compound, symmetry, theory, electron effective mass [m0]
BaCsClI2, Pmmm, RPBE+D3, 0.46